First-principles data

r2SCAN run on H₄Mg₂Ru (space group Cmcm, No. 63) finished: electron Frohlich coupling = 1.44, electron polaron binding = 69 meV, electron polaron mass = 1.1 m_e, hole Frohlich coupling = 1.17, hole polaron binding = 56 meV, hole polaron mass = 0.65 m_e
r²SCAN+rVV10 run on AsNSr₃ (space group Pnma, No. 62), at 300 K finished: frequency below which heat is carried (50%) = 50 cm-1, frequency below which heat is carried (90%) = 312 cm-1
r2SCAN run on Cu₂C₅NH₄SBr (space group Pc, No. 7) (remark: signs depend on the cell's orientation) finished: piezoelectric strain coefficient (d11) = 3.1 pC/N, piezoelectric strain coefficient (d12) = -1.8 pC/N, piezoelectric strain coefficient (d13) = -0.9 pC/N, piezoelectric strain coefficient (d15) = -0.4 pC/N, piezoelectric strain coefficient (d24) = 0.8 pC/N, piezoelectric strain coefficient (d26) = 1.4 pC/N
r2SCAN run on CsCl-type CaHg finished: superconducting temperature at other mu star (0.10) = 0.24 K, superconducting temperature at other mu star (0.16) = 0.00 K
r²SCAN+rVV10 run on AgGaS₄Sn (space group I4̄, No. 82) finished: mean on site force constant (Ag) = 51 N/m, mean on site force constant (Ga) = 181 N/m, mean on site force constant (Sn) = 229 N/m, mean on site force constant (S) = 141 N/m
r2SCAN run on Ca3Ga2P4 (space group Pnnm) finished: electronic permittivity = 8.80, ionic permittivity = 7.57, refractive index = 2.97, birefringence = 0.166, reflectance below the gap = 0.246, electronic polarisability = 34.3 Å³ per formula unit
r²SCAN+U run on rutile nickel fluoride finished: mean phonon frequency (Ni) = 239 cm-1, mean phonon frequency (F) = 319 cm-1
r²SCAN+U run on CrF₆Ti (space group P1̄, No. 2) (remark: without LO-TO splitting) finished: highest zone-center phonon = 606 cm⁻¹
r2SCAN run on F₆LiOs (space group R3̄, No. 148), at 300 K finished: lattice thermal conductivity within one 100 nm grain (a) = 1.4 W/(m K), lattice thermal conductivity within one 100 nm grain (b) = 1.4 W/(m K), lattice thermal conductivity within one 100 nm grain (c) = 1.5 W/(m K)
r2SCAN run on CuHfS₃Tl (space group Cmcm, No. 63) finished: energy above hull = 0.0 meV/atom, cohesive energy = 4.70 eV/atom, density = 7.00 g/cm³, formation energy with spin-orbit coupling = -1.137 eV/atom
r²SCAN+rVV10 run on CaS₈SrY₄ (space group R3m, No. 160), at 300 K finished: lattice thermal conductivity within one 100 nm grain (a) = 2.4 W/(m K), lattice thermal conductivity within one 100 nm grain (b) = 2.4 W/(m K), lattice thermal conductivity within one 100 nm grain (c) = 2.5 W/(m K)
r2SCAN run on CdO₆PtSr₃ (space group R3̄c, No. 167) finished: energy above hull = 0.0 meV/atom, cohesive energy = 4.86 eV/atom, density = 7.07 g/cm³, formation energy with spin-orbit coupling = -2.213 eV/atom